Ba2Sr2Ti2Te7Se (P1), at 2 GPa; MACE-MPA-0+D3(BJ) (machine-learned potential); softest optical mode frequency at q = 0 (negative if unstable): 36.13 1/cm
hcp Au (P6₃/mmc, #194), uniaxially strained by -1% along [112̄0]; HSE (remark: doubtful: the k-mesh, or the interpolation on it, may be too coarse); softest optical mode frequency at q = 0 (negative if unstable): 44.86 1/cm